According to ωB97M-V//r²SCAN+rVV10, the reaction [C11H19O2]* + Hf(NMe2)4 → NMe2* + [C11H19O2]Hf(NMe2)3* (Hf(NMe2)4 = tetrakis(dimethylamido)hafnium) at a full inhibitor layer of 2,2,6,6-tetramethyl-3,5-heptanedione (enol) (bound by Hthd + OH* → C11H19O2* + H2O; 1.4 per nm²), less one molecule per cell, on amorphous SiO2 with 4.1 OH per 100 Å² of surface (cell footprint 1.45 nm²) (remark: not checked against measurements; from a constrained structure, not a true saddle; one patch of a glass that a learned potential made; the slab has a lower form) has a transition-state energy (relative to the separated reactants) of 0.60 eV and an activation barrier (from the adsorbed state) of 1.90 eV.

At the HISS level, the As_Si-V_C complex in 4H-SiC (on the hexagonal C and hexagonal Si sites, net moment 1 μB at charge +2 and 0 μB at charge +1) (remark: such values missed their lab check) shows an emission width at 0 K (electron capture at charge +2) of 0.37 eV and an emission width at 0 K (hole capture at charge +1) of 0.38 eV.

At the r²SCAN+rVV10 level, initially bare monoclinic HfO2(-111), after replacing 0.8 O per nm² by 2 Cl each (1.31 nm² cell) shows a mean Bader charge before the modification (surface Hf bonded to 1 Cl of the added atoms) of 2.69 e, a mean Bader charge after the modification (surface Hf bonded to 1 Cl of the added atoms) of 2.69 e, a mean length of the intact back bonds to O before the modification (surface Hf bonded to 1 Cl of the added atoms) of 2.153 Å and a mean length of the intact back bonds to O after the modification (surface Hf bonded to 1 Cl of the added atoms) of 2.140 Å.

At the rev-vdW-DF2 level, Rh(CH2CHCHCH)Cp adsorbed on Rh(111) (remark: this method missed its lab check) shows a formation energy (against Rh(s), CH4(g) and H2(g)) of 7.92 eV.

At the r²SCAN-D4//ωB97X-D3(BJ) level, the gas-phase ion-pair formation e⁻ + MoO2Cl(NEt2) → MoO2Cl⁻ + NEt2⁺ (rearranged) + e⁻ (remark: not checked against measurements; a ground state's spin is unsure) shows a thermochemical threshold energy at 0 K of 6.56 eV.

At the r²SCAN level, an O atom (neighbours Zn at 1.91 Å (which has 3 O), Zn at 1.96 Å (5 O), In at 2.08 Å (4 O); 2.77 Å from the defect) at an O vacancy (charge 0; the missing O was bonded to 1 In, 1 Ga and 2 Zn; nearest metals Ga at 1.7 Å, Zn at 1.7 Å, Zn at 1.9 Å, In at 2.8 Å and Ga at 3.5 Å) in amorphous In-Ga-Zn oxide (In:Ga:Zn = 1:3:6) (remark: not checked against measurements; a learned potential made the glass; with the core hole its sign may differ) shows an initial-state O 1s binding-energy shift (relative to its element's mean in the defect-free film) of -0.42 eV and an initial-state O 1s binding-energy shift (relative to the same atom without the defect) of 0.26 eV.

According to HISS, interstitial H in amorphous InGaZnO4 of low density (4.75 g/cm³) (168-atom sample no. 3, Fermi level at the conduction band minimum, against ½H2) (remark: a learned potential made the glass; not checked against measurements; includes a lasting rearrangement of the glass) has a formation energy at the most stable site (charge -1, as a hydroxyl beside two trapped electrons) of -0.22 eV.

At the optB88-vdW on rev-vdW-DF2 geometries level, an ordered monolayer of the thiol C6H5F9S (R-SH → RS* + ½ H2, R = 1H,1H,2H,2H-perfluorohexyl) on bare Mo(110) (2.86 molecules per nm², 1 per cell) (remark: not checked against measurements) shows a reaction energy per molecule (from the uncoated surface and the gas, negative if favourable) of -3.11 eV.

According to B3LYP-D4/C-PCM with 12 explicit outer waters, aqueous [Cu(NH2OH)(H2O)3]⁺ (roughly seesaw, singlet, ligand bound by 1 amine N, protonated at O on N; ligand, in any protonation state: hydroxylamine) has a mean bond length from Cu to the ligand's amine N of 2.010 Å, a mean bond length from Cu to water of 2.244 Å, a number of hydrogen bonds donated to the outer waters of 7 and a number of hydrogen bonds accepted from the outer waters of 3.

According to r²SCAN+rVV10, isolated Ca atom on substrate-free 1H-WSe2 single layer with a through-thickness Se divacancy, one Se atom missing from each face at the same lateral site (transition-state structure for through-plane migration across the sheet) has a distance from the sheet's mid-plane of 0.01 Å, a Bader charge of Ca of 1.22 e, a Hirshfeld moment of Ca of 0.00 μB, a net spin moment of 0 μB, a shortest Ca-W distance of 2.58 Å and a shortest Ca-Se distance of 3.13 Å.

At the rev-vdW-DF2 level, *CH2CHCHCH2O + *O → *CH2CHCHCHO + *OH on Ru(0001) shows a C-H distance in the transition state (breaking bond) of 1.48 Å, a H-O distance in the transition state (forming bond) of 1.16 Å, a magnitude of the transition state's imaginary frequency (rigid slab) of 1347 cm-1, a net Bader charge on the adsorbate in the transition state of -1.29 e and a zero-point correction to the forward barrier of -0.21 eV.

According to rev-vdW-DF2, C6H6* on Si-terminated t-MoSi2(112) (remark: this method missed its lab check) has an adsorption energy (negative if bound) of -0.87 eV and a formation energy (against CH4(g) and H2(g)) of 5.49 eV.

According to RPBE//rev-vdW-DF2, dissociation of adsorbed Cu(CH3N(CH3)CH2C(CH3)O) into Cu* and CH3N(CH3)CH2C(CH3)O* on Cu(111) (remark: DFT didn't follow the whole path) has an activation barrier from the adsorbed reactant of 1.04 eV.

At the transition-state theory on optB88-vdW//r²SCAN+rVV10 level, C6H6 adsorbed on TiN (100), bare (surface cell area 1.16 nm², p = 10 Pa) (remark: not checked against measurements) shows a log10 of the equilibrium fractional coverage by the intact molecule, ignoring reactions (250 °C) of -4.4.

At the HSE06 on r²SCAN geometries level, an In atom (bonded to 6 O at 2.08 to 2.26 Å) in In2O3 with an amorphous structure (defect-free quenched configuration #4) (remark: such values missed their lab check, which had only other elements; a learned potential made the glass) shows a quadrupole coupling C_Q of ¹¹⁵In of -113 MHz.

At the r²SCAN level, the As_Si-N_i complex in Si (charge 0, Cs symmetry, local vibrational mode: the 3rd highest of 3) shows a harmonic wavenumber of 574 cm-1, a harmonic wavenumber (64-site cell, one k-point) of 575 cm-1, a harmonic wavenumber (¹⁵N in place of ¹⁴N at the defect's N) of 571 cm-1 and a harmonic wavenumber (³⁰Si in place of ²⁸Si at a Si 1.80 Å from the defect's N) of 564 cm-1.